Calculated properties

crystal & symmetry & case & method & remark & result \\
\hline
Sr₂LaFeO₆ & Fm3̄m, No. 225 & - & HSE06 hybrid DFT & not the ground state & magnetic moment 0.30 μ_B/atom \\
wolframite-type GaTaO₄ & P2/c, No. 13 & point defect Rh_Ta, 1 in every 4 substituted & HSE06 hybrid DFT & - & substitutional energy 9.46 eV \\
L12 TaIr₃ & - & (311) facet, film thickness 7.0 Å & HSE06 hybrid DFT & - & theoretical bandgap 0.00 eV \\
MoNi2Cu & P4/mmm & (110) surface, 7.3 Å film & mBEEF & doubtful: it includes the strain energy of another functional's geometry & surface energy σ 2.29 J/m2 \\
MgHfTi2O7 & C2 & - & DD-RSH-CAM & - & theoretical largest energy gap near the Fermi level 7.422 eV; theoretical gap between the highest occupied and lowest unoccupied levels 7.422 eV \\
Hf₄Zr₃N₇ & C2/m, No. 12 & - & N12 & - & electronic DOS in a window of about ±0.4 eV centered on the Fermi energy 0.327 states/eV per atom \\
TiTa₂Se₄ & C2/m, No. 12 & - & DFT (PBEsol) & - & electronic DOS in a window of about ±0.2 eV centered on the Fermi energy 0.538 states/eV per atom; spin polarization near the Fermi level 13.80 %; Hill-averaged shear modulus G_H 56.08 GPa; E_Hill 141.1 GPa; largest atomic spin magnetic moment 0.755 Bohr magnetons; Poisson's ratio ν_H in the Hill approximation 0.258 \\
Ti₈Mn₂Co₃Rh₃ & I4/mmm, No. 139 & - & r2SCAN meta-GGA & - & electronic DOS in a window of about ±0.4 eV centered on the Fermi energy 0.573 states/eV per atom; spin polarization near the Fermi level 37.04 %; largest atomic spin magnetic moment 1.471 Bohr magnetons \\
pyrochlore In₂Si₂O₇ & - & point defect Se_In, 1 in every 8 substituted & r2SCAN+D3(BJ)-ATM & doubtful: the cell isn't fully relaxed & substitutional energy 5.69 eV \\
Ba₂Sr₃InGa₅ & P6̄m2, No. 187 & - & HSE06 hybrid DFT & - & electronic DOS in a window of about ±0.4 eV centered on the Fermi energy 0.526 states/eV per atom \\
Co₃Ni₂ & R3̄m, No. 166 & (112̄0) facet, film thickness 3.7 Å & PBEsol+SOC & - & magnetic moment 1.35 μ_B/atom \\
Hf₃Pt₄Si₄ & C2/m, No. 12 & point defect Ge_Si (next to 3 Hf and 6 Pt), 1 in every 12 substituted & HSE06 hybrid DFT & - & electronic DOS in a window of about ±0.4 eV centered on the Fermi energy 0.214 states/eV per atom \\
Fe₄CoAl & P4/mmm, No. 123 & point defect Fe_Al⁰, 24-atom supercell & r2SCAN meta-GGA & - & electronic DOS in a window of about ±0.4 eV centered on the Fermi energy 0.560 states/eV per atom; spin polarization near the Fermi level -45.33 %; total spin moment per cell 51.78 Bohr magnetons; largest atomic spin magnetic moment 2.934 Bohr magnetons \\
La₅In₃ & C2/c, No. 15 & - & HSE12s & - & electronic DOS in a window of about ±0.4 eV centered on the Fermi energy 0.862 states/eV per atom \\
SrScSn & P4/nmm, No. 129 & (100) facet, film thickness 4.8 Å & r2SCAN+SOC & - & electronic DOS in a window of about ±0.2 eV centered on the Fermi energy 1.666 states/eV per atom \\
V₇W₂Mo₂ & C2/m, No. 12 & - & DFT (PBEsol) & - & E_form -0.08 eV per atom \\